Simulation summary

1. ilmenite-type MgSnO<sub>3</sub>, (0001) face, 18.8 Å film: HSE06@PBE electron affinity 2.94 eV
2. Ba<sub>2</sub>SrSn<sub>3</sub>O<sub>9</sub> in P4/mmm, Sn-site Fe (site 1 of 2), 1 in 6: LAK (remark: doubtful) net spin moment of the cell 4 μB
3. Si in C2/m, (001) face, 11.0 Å film, hydrogen-capped: DFT-LDA calculated band gap 0.96 eV [experiment: bulk Si (adamantine, Fd-3m): band gap = 1.12 eV (300 K)]
4. Fe2CoNiB2 in Fmm2, (110) surface, 7.2 Å film: MACE-MPA-0 (machine-learned potential) surface energy 2.66 J/m²
5. ordered Cd<sub>0.2</sub>Hg<sub>0.8</sub>Te in R3m, (11-20) face, 6.9 Å film: PET-MAD-S 1.6+D3(BJ) (machine-learned potential) surface energy 0.34 J/m²
6. cinnabar-type CdTe, (10-10) face, 17.0 Å film: HSE06@PBE ionization potential 5.17 eV [experiment: CdTe (F-43m): ionisation energy = 5.8 eV]
7. Cd4Mg2S5Te in P3m1, neutral Cd-on-Te antisite, 48-atom cell, from the pure elements: SevenNet-l3i5 (machine-learned potential) formation energy 2.62 eV
8. ilmenite-type LiTaO3 in R-3, (0001) surface, 9.7 Å film: DFT (PBE) mean distance to the nearest neighbour 1.946 Å, distance between the film's outermost nuclei 7.855 Å, shortest distance between two atoms 1.914 Å
9. BiSbSeTe<sub>2</sub> in P2/m, freestanding sheet, 1 layer: PBE+D3(BJ) electron affinity 4.34 eV
10. ordered Mg<sub>0.4</sub>Cd<sub>0.2</sub>Hg<sub>0.4</sub>S in I-4m2, (100) face, 4.1 Å film: DFT-LDA (remark: doubtful: the cells may differ in a second way, such as a distortion that only some of them made, so their differences needn't come from the stated change) electron affinity 4.03 eV
11. RuCoAl<sub>2</sub> in R-3m: AM05 density of states within about 0.4 eV of the Fermi level 0.704 states/eV per atom
12. Cs<sub>4</sub>PBr in R-3m: DFT (PBE) volume 54.3 Å³ per atom
13. AgAlSSe in Cc: DFT (PBE) formation energy -0.69 eV per atom
14. CoNiTi<sub>2</sub>O<sub>6</sub> in R3: DFT-LDA density of states within about 0.4 eV of the Fermi level 0.526 states/eV per atom, spin polarisation near the Fermi level -88.69 %, largest spin moment on one atom 2.472 μB
15. Na<sub>3</sub>BiO<sub>4</sub> in P2/c, Bi-site Ge, 1 in 4: DFT-LDA (remark: doubtful: it includes the strain energy of another functional's geometry) substitution energy -1.44 eV
16. romarchite (SnO), freestanding sheet, 3 layers: rev-vdW-DF2 ionization potential 4.54 eV [experiment: SnO (P4/nmm): ionisation energy = 4.65 eV (film, p-type, measured in air, photoelectron spectroscopy in air)]